{"compound": "the reaction Mo(N(CH3)2)(NH)* + H* → Mo(NH)* + HN(CH3)2* on Mo/N-terminated β-Mo2N(001)", "method": "harmonic transition-state theory on RPBE//rev-vdW-DF2", "remark": "the program warned about an electronic state; the saddle is only one stage's, and another may be higher; a much lower path may exist; DFT didn't follow the whole path", "log10 of the reverse rate coefficient in s⁻¹ per surface site at 300 °C, for unit coverages of the reacting species": 7.1}